Compound & Symmetry & Case & Functional & Remark & Result & observed \\
\hline
L10 NiCu & P4/mmm & - & LDA & - & mean Fermi velocity ⟨v$_{F}$⟩ 2.978 10⁵ m/s & - \\
Bi$_{2}$NbO$_{8}$V & I-4m2 & (100) slab, 7.4 Å film & PBEsol & - & electron affinity 4.24 eV & - \\
AuInMnZr & P4mm & (110) slab, 7.4 Å film & MACE-MPA-0 (machine-learned potential) & - & E$_{surf}$ 0.95 J/m2 & - \\
BLi$_{2}$Pt$_{3}$ & P4$_{3}$32 & (001) slab, 6.8 Å film & r2SCAN+rVV10 & - & electronic density of states near the Fermi level (within about 0.2 eV) 0.305 states/eV per atom & - \\
InN & - & (11-20) slab, 8.8 Å film & PET-MAD-S 1.6 (machine-learned potential) & - & E$_{surf}$ 1.49 J/m2 & - \\
low quartz (O$_{2}$Si) & - & (0001) slab, 5.5 Å film & RPBE+D3 & - & valence band maximum below the vacuum level 8.12 eV & O2Si (amorphous): ionisation energy = 9.4 eV \\
NbPdS$_{6}$Ta & Cm & - & PBE+D3(BJ) & - & mean interlayer d-spacing 5.688 angstrom & - \\
In8P3As2Sb3 & Pm & - & PBEsol & - & computed energy gap 0.00 eV & - \\
pyrite-type CuSe$_{2}$ & - & (001) slab, 9.0 Å film & LDA & - & E$_{surf}$ 0.39 J/m2 & - \\
ZrCuSiAs & P4/nmm & (100) surface, 9.1 Å film & optB88-vdW & doubtful: it includes the strain energy of another functional's geometry & E$_{surf}$ 1.81 J/m2 & - \\
TaSn3Se8 & P2/m & - & r2SCAN+rVV10 & - & computed energy gap 0.00 eV & - \\
argutite (GeO$_{2}$) & - & (001) slab, 4.3 Å film & r2SCAN & - & electron affinity 6.23 eV & - \\
CoNbSn half-Heusler & - & (110) slab, 4.2 Å film & PBEsol & - & E$_{surf}$ 2.14 J/m2 & - \\
NiSi$_{2}$Zr & Pmn2$_{1}$ & - & PBEsol & - & ΔH$_{f}$ -0.73 eV per atom & - \\
GeHf$_{2}$O$_{6}$ & C222 & - & r2SCAN & - & volume per atom 21.7 Å³ per atom & - \\
AlGaPSb & Cm & neutral P antisite on the Sb site, under -1.5% of biaxial strain in the (10-10) plane (on the ordered crystal's own axes), 36-atom cell & PBEsol & - & computed largest eigenvalue gap in the neighborhood of the Fermi level 0.341 eV; computed E$_{gap}$ (HOMO-LUMO) 0.341 eV & - \\
GeN$_{2}$OSi & P2$_{1}$ & (001) slab, 14.4 Å film & HSE06@PBE & - & valence band maximum below the vacuum level 7.46 eV & - \\
Ga$_{3}$In$_{2}$Sb$_{5}$ & P1 & neutral vacancy on the In sublattice (site 1 of 2), 30-atom cell & r2SCAN+D3(BJ)-ATM & doubtful: the moment doesn't fit the electron count, so bands are partly filled on this k-mesh & net spin magnetic moment per cell 0.778 μ_B; maximum local spin moment 0.093 μ_B & - \\
CuRuTi$_{2}$ & P4/mmm & (110) slab, 6.5 Å film & rev-vdW-DF2 & - & work function 4.51 eV & - \\
rock-salt CaSe & Fm-3m & Bi at the Ca position, 1 in 16 & r2SCAN & - & lattice parameter a 5.961 angstrom; mean dopant–neighbour distance over the 6 closest atoms 3.030 angstrom; ΔV$_{atom}$/V$_{atom}$ 0.901 % & - \\
Cd$_{2}$S$_{3}$Sn & P-3m1 & neutral Cd antisite on the Sn site, 24-atom cell, from the pure elements & PBEsol & - & defect formation enthalpy ΔH$_{f}$ -0.28 eV & - \\
Co$_{3}$Ir & P-6m2 & neutral Co antisite on the Ir site, 36-atom cell, Co-rich & r2SCAN & doubtful: it includes the strain energy of another functional's geometry & defect formation enthalpy ΔH$_{f}$ -0.25 eV & - \\
CoCuInSb & Pmn21 & Hg substituting for In, 1 in 8 & r2SCAN & - & electronic density of states near the Fermi level (within about 0.4 eV) 0.560 states/eV per atom & - \\
Li4AlTaO6 & Amm2 & - & SevenNet-0 (machine-learned potential) & - & volume per atom 10.9 Å³ per atom & - \\
Al$_{2}$As$_{3}$GaInSb & Cm & - & PBEsol & - & bulk modulus K 61 GPa & - \\
rutile O$_{2}$Ti & P4$_{2}$/mnm & - & RPBE & - & computed minimum direct band gap 1.786 eV & smallest direct gap = 3.2 eV (rutile) \\
CSi$_{7}$Sn$_{2}$ & P1 & neutral vacancy on the Si sublattice (site 1 of 7), 30-atom cell, from the pure elements & r2SCAN & doubtful: it includes the strain energy of another functional's geometry & defect formation enthalpy ΔH$_{f}$ 1.75 eV & - \\
AlAs$_{5}$Ga$_{2}$In$_{2}$ & R3m & - & PBE & - & ΔH$_{f}$ -0.30 eV per atom & - \\
Ge$_{2}$Si$_{2}$TaW & Amm2 & - & MACE-MPA-0 (machine-learned potential) & - & ΔH$_{f}$ -0.20 eV per atom & - \\
ThCl4 & I41/amd & - & HSE03 & - & computed energy gap 5.09 eV & - \\
GeSi$_{2}$Sn & P-4m2 & neutral vacancy on the Sn sublattice, 32-atom cell, from the pure elements & MACE-MPA-0 (machine-learned potential) & - & defect formation enthalpy ΔH$_{f}$ 2.04 eV & - \\
CMoTi & I-4m2 & (100) slab, 8.5 Å film & PBE & - & E$_{surf}$ 2.12 J/m2 & - \\